Simulation summary

* polar orthorhombic HfO$_{2}$ (space group Pca2$_{1}$), interstitial Ag (Ag$_\text{i}$), in the lowest form on its migration path: DFT-PBEsol (remark: a rival form or path lies close; not checked against measurements) lowest principal value of the force dipole tensor at defect charge q = +1, Fermi level at the top of the valence band (positive when it dilates the crystal) 18.6 eV, second-largest principal value of the elastic dipole tensor P$_{ij}$ at q = +1 with the Fermi level at the valence band edge (positive sign for expansion) 21.5 eV, elastic dipole tensor, max. principal value (q = +1, E$_{F}$ at VBM, > 0 for expansion) 27.7 eV